bare InAs(110), etch step CH2F2(g) → CH2F (on 1 As) + F (on 1 In) (CH2F2 breaking its C-F bond), 1.57 nm² cell | r²SCAN+rVV10 (remark: not checked against measurements) | activation barrier (from the adsorbed state) 0.90 eV | transition-state energy (relative to the separated reactants) 0.52 eV | reverse barrier 1.25 eV | overall barrier (largest rise from any state to a later one) 0.90 eV